Calculated properties

amorphous InGaZnO4 with an amorphous HfO2 overlayer, O atom (bonded to 1 H at 1.00 Å and 2 Ga at 1.89 to 1.95 Å; bonded to the added H; 3.3 Å into the amorphous InGaZnO4 from the interface) at interstitial H (charge +1; 4.0 Å into the amorphous InGaZnO4 from the interface) in a stack; HSE06 hybrid DFT (remark: one small model of the interface); intrinsic-atomic-orbital (IAO) charge of O (ground state) -0.72 e